{"formula": "amorphous phase of In-Ga-Zn-O with 2:1:1 cation stoichiometry", "case": "In atom (bonded to 5 O; 3.02 Å from the defect) at interstitial H (charge +1; as a hydroxyl; nearest metals Ga at 2.5 Å, Zn at 2.6 Å, In at 2.7 Å, Zn at 2.8 Å and In at 3.0 Å)", "xc": "DFT-r2SCAN", "remark": "such values missed their lab check, which had only other elements; a learned potential made the glass; includes a lasting rearrangement of the glass", "quadrupole coupling C_Q of ¹¹⁵In [MHz]": 201, "field-gradient asymmetry η": 0.77}
{"formula": "amorphous InGaZnO4 quenched at 3 K/ps", "case": "In atom (bonded to 5 O; 3.87 Å from the defect) at interstitial H (charge -1; as a hydroxyl; nearest metals Zn at 2.4 Å, Ga at 2.5 Å, In at 2.6 Å, In at 2.7 Å and Zn at 3.0 Å)", "xc": "LAK on r2SCAN geometries", "remark": "such values missed their lab check, which had only other elements; a learned potential made the glass; it may ionize in a larger cell; metals trap two of the electrons, and in HSE06 such forms are almost never as stable as charge +1; includes a lasting rearrangement of the glass", "quadrupole coupling C_Q of ¹¹⁵In [MHz]": 307}
{"formula": "amorphous phase of In-Ga-Zn-O with 3:1:2 cation stoichiometry", "case": "In atom (bonded to 6 O at 2.06 to 2.63 Å), defect-free, melt-quenched sample 6", "xc": "HSE06 on r2SCAN geometries", "remark": "such values missed their lab check, which had only other elements; a learned potential made the glass", "quadrupole coupling C_Q of ¹¹⁵In [MHz]": 294}
{"formula": "amorphous phase of In-Ga-Zn-O with 3:1:1 cation stoichiometry", "case": "In atom (bonded to 5 O at 2.08 to 2.36 Å), defect-free, melt-quenched sample 4", "xc": "LAK on r2SCAN geometries", "remark": "such values missed their lab check, which had only other elements; a learned potential made the glass", "quadrupole coupling C_Q of ¹¹⁵In [MHz]": -168}
{"formula": "amorphous phase of In-Ga-Zn-O with 2:2:1 cation stoichiometry", "case": "In atom (bonded to 6 O; to 5 O without the defect; 3.72 Å from the defect) at interstitial H (charge -1; as H on metal; nearest metals Ga at 1.6 Å, In at 2.7 Å, Zn at 2.8 Å, In at 3.1 Å and Ga at 3.5 Å)", "xc": "LAK on r2SCAN geometries", "remark": "such values missed their lab check, which had only other elements; a learned potential made the glass; usually not the lowest form at this charge; includes a lasting rearrangement of the glass; the sign means little, as η is near 1", "quadrupole coupling C_Q of ¹¹⁵In [MHz]": -158}
{"formula": "amorphous phase of In-Ga-Zn-O with 4:2:3 cation stoichiometry", "case": "In atom (bonded to 5 O; 3.93 Å from the defect) at an O vacancy holding one H (charge -1; as H on metal; the missing O was bonded to 2 In and 2 Zn; nearest metals Zn at 1.8 Å, Zn at 1.9 Å, In at 2.1 Å, In at 2.5 Å and Zn at 3.6 Å)", "xc": "HSE06 on r2SCAN geometries", "remark": "such values missed their lab check, which had only other elements; a learned potential made the glass; it may ionize in a larger cell; metals trap two of the electrons, and in HSE06 such forms are almost never as stable as charge +1", "quadrupole coupling C_Q of ¹¹⁵In [MHz]": 200}
{"formula": "a-In-Ga-O (cation ratio In:Ga = 3:1)", "case": "In atom (bonded to 5 O at 2.05 to 2.23 Å), defect-free, melt-quenched sample 3", "xc": "DFT-r2SCAN", "remark": "such values missed their lab check, which had only other elements; a learned potential made the glass", "quadrupole coupling C_Q of ¹¹⁵In [MHz]": 171, "field-gradient asymmetry η": 0.76}
{"formula": "amorphous In-Ga-Zn oxide (In:Ga:Zn = 1:1:4)", "case": "In atom (bonded to 5 O at 2.12 to 2.20 Å), defect-free, quenched sample 1", "xc": "HSE06 on r2SCAN geometries", "remark": "such values missed their lab check, which had only other elements; a learned potential made the glass", "quadrupole coupling C_Q of ¹¹⁵In [MHz]": 222}
{"formula": "a-In-Zn-O (cation ratio In:Zn = 1:2)", "case": "In atom (with a share of the trapped electrons; neighbours O at 2.08, 2.13, 2.20 and 2.26 Å; nearest metal In at 2.82 Å; 4.81 Å from the defect) at an O vacancy holding one H (charge -1; as H on metal; the missing O was bonded to 1 In and 2 Zn; nearest metals Zn at 1.8 Å, Zn at 2.0 Å, In at 2.2 Å, In at 3.2 Å and Zn at 3.3 Å)", "xc": "HSE06 on r2SCAN geometries", "remark": "such values missed their lab check, which had only other elements; a learned potential made the glass; it may ionize in a larger cell; metals trap two of the electrons, and in HSE06 such forms are almost never as stable as charge +1", "quadrupole coupling C_Q of ¹¹⁵In [MHz]": 254, "field-gradient asymmetry η": 0.83}
{"formula": "amorphous phase of In-Ga-Zn-O with 5:1:6 cation stoichiometry", "case": "In atom (with a share of the trapped electrons; neighbours O at 2.20, 2.23 and 2.25 Å; nearest metal Zn at 2.72 Å; 1.54 Å from the defect) at an O vacancy (charge 0; the missing O was bonded to 3 In and 1 Zn; nearest metals In at 1.5 Å, Zn at 1.8 Å, In at 2.3 Å, In at 2.9 Å and Zn at 3.3 Å)", "xc": "DFT-r2SCAN", "remark": "such values missed their lab check, which had only other elements; a learned potential made the glass; the sign means little, as η is near 1", "quadrupole coupling C_Q of ¹¹⁵In [MHz]": 216, "field-gradient asymmetry η": 0.91}
{"formula": "amorphous In2O3", "case": "In atom (bonded to 5 O; 2.72 Å from the defect) at an O vacancy (charge +2; the missing O was bonded to 3 In; nearest metals In at 2.2 Å, In at 2.6 Å, In at 2.7 Å, In at 3.4 Å and In at 3.7 Å)", "xc": "HSE06 on r2SCAN geometries", "remark": "such values missed their lab check, which had only other elements; a learned potential made the glass; includes a lasting rearrangement of the glass", "quadrupole coupling C_Q of ¹¹⁵In [MHz]": 252}
{"formula": "amorphous phase of In-Ga-Zn-O with 2:1:3 cation stoichiometry", "case": "In atom (bonded to 5 O; 3.05 Å from the defect) at an O vacancy (charge +2; the missing O was bonded to 1 In, 1 Ga and 2 Zn; nearest metals Zn at 2.1 Å, Zn at 2.2 Å, In at 2.4 Å, Ga at 2.5 Å and In at 3.0 Å)", "xc": "HSE06 on r2SCAN geometries", "remark": "such values missed their lab check, which had only other elements; a learned potential made the glass", "quadrupole coupling C_Q of ¹¹⁵In [MHz]": 175}